First-principles data

* Nb2SnSiAs2 [P-4m2], 1 + 1 superlattice: r2SCAN electronic density of states near the Fermi level (within about 0.4 eV) 0.267 states/eV per atom
* NbVC2 [Pmmn], 4 + 4 superlattice: HSE06 V/N 9.9 Å³/atom
* monoclinic Ta2Pd5Ir5 [P2/m, #10], (1+1) SL: HSE06 electronic density of states near the Fermi level (within about 0.4 eV) 0.540 states/eV per atom
* tetragonal NaPoSe2 [I4_1/amd, #141]: PBEsol formation energy -0.54 eV atom⁻¹